First-principles data

## GaMn [P4/mmm], same cell size and shape as TiGa
DFT-PBE results
average nearest-neighbor distance ⟨d_NN⟩: 2.814 angstrom
avg. NN distance at the Mn site (12 neighbors): 2.815 angstrom

## CoCl2, sheet, +4% uniaxial strain along a shortest lattice vector
DFT-PBE results
average nearest-neighbor distance ⟨d_NN⟩: 2.411 angstrom
thickness between the outermost atoms: 2.619 angstrom
distance from chlorine to the closest atom in its first coordination shell: 2.411 angstrom
distance from Cl to its farthest first-shell neighbor: 2.474 angstrom
lateral strain ε_lat (in-plane): -1.606 %

## AlLa₂O₆Sc [R-3], +2% (0001) biaxial strain, out-of-plane dimension fixed
DFT-PBEsol results
average nearest-neighbor distance ⟨d_NN⟩: 2.054 angstrom
distance from lanthanum to the closest atom in its first coordination shell: 2.424 angstrom
distance from La to its farthest first-shell neighbor: 2.424 angstrom

## N₈Pb₃Si₃ [Pm], same cell size and shape as Ge₃Si₃N₈
DFT-PBEsol results
average nearest-neighbor distance ⟨d_NN⟩: 1.789 angstrom
avg. NN distance at the Pb site (4 neighbors): 2.072 angstrom

## ZnTi [Pm-3m], on the lattice of ZnLi
DFT-PBEsol results
average nearest-neighbor distance ⟨d_NN⟩: 2.625 angstrom
avg. NN distance at the Ti site (8 neighbors): 2.625 angstrom

## GaN₄Sc₂Y [I4/mmm], -3% (100) biaxial strain, out-of-plane dimension fixed
DFT-PBEsol results
average nearest-neighbor distance ⟨d_NN⟩: 2.104 angstrom
distance from scandium to the closest atom in its first coordination shell: 2.135 angstrom
distance from Sc to its farthest first-shell neighbor: 2.304 angstrom

## MoNbTe₄ [P-6m2], +3.6% (0001) biaxial strain, out-of-plane dimension fixed
rev-vdW-DF2 results
average nearest-neighbor distance ⟨d_NN⟩: 2.797 angstrom
distance from niobium to the closest atom in its first coordination shell: 2.819 angstrom
distance from Nb to its farthest first-shell neighbor: 2.819 angstrom

## NiPb2 [Pnnm], on the lattice of NiSb2
DFT-PBE results
average nearest-neighbor distance ⟨d_NN⟩: 2.521 angstrom
avg. NN distance at the Pb site (4 neighbors): 2.706 angstrom

## INaSiSr₂ [P4mm], [100], [001] shear strain component = +6.75%
DFT-PBEsol results
average nearest-neighbor distance ⟨d_NN⟩: 3.018 angstrom
distance from strontium to the closest atom in its first coordination shell: 3.058 angstrom
distance from Sr to its farthest first-shell neighbor: 3.437 angstrom

## wurtzite AlN [P6₃mc], +3.6% (0001) biaxial strain, out-of-plane dimension fixed
DFT-PBEsol results
average nearest-neighbor distance ⟨d_NN⟩: 1.931 angstrom
distance from aluminum to the closest atom in its first coordination shell: 1.931 angstrom
distance from Al to its farthest first-shell neighbor: 1.945 angstrom

## CGeSi₈ [Imm2], [010], [100] shear strain component = +1.12%
DFT-PBE results
average nearest-neighbor distance ⟨d_NN⟩: 2.265 angstrom
distance from carbon to the closest atom in its first coordination shell: 2.102 angstrom
distance from C to its farthest first-shell neighbor: 2.106 angstrom

## LaO₃Y [P3m1], -3.6% (11-20) biaxial strain, out-of-plane dimension fixed
DFT-PBE results
average nearest-neighbor distance ⟨d_NN⟩: 2.288 angstrom
distance from yttrium to the closest atom in its first coordination shell: 2.199 angstrom
distance from Y to its farthest first-shell neighbor: 2.211 angstrom

## AsO₅V [Pmn2₁], -2.25% (001) biaxial strain, out-of-plane dimension fixed
PBE+D3(BJ) results
average nearest-neighbor distance ⟨d_NN⟩: 1.709 angstrom
distance from oxygen to the closest atom in its first coordination shell: 1.585 angstrom
distance from O to its farthest first-shell neighbor: 2.027 angstrom

## GaInK₂Se₄ [I-42m], same cell size and shape as Tl₂InGaSe₄
DFT-PBEsol results
average nearest-neighbor distance ⟨d_NN⟩: 2.684 angstrom
avg. NN distance at the K site (10 neighbors): 3.370 angstrom

## GaP [F-43m], same cell size and shape as InP
DFT-PBE results
average nearest-neighbor distance ⟨d_NN⟩: 2.583 angstrom
avg. NN distance at the Ga site (4 neighbors): 2.583 angstrom

## Ni₂PdPtSi₄ [Pm], +4.5% strain along [010], no Poisson relaxation
DFT (r2SCAN) results
average nearest-neighbor distance ⟨d_NN⟩: 2.373 angstrom
distance from silicon to the closest atom in its first coordination shell: 2.358 angstrom
distance from Si to its farthest first-shell neighbor: 2.796 angstrom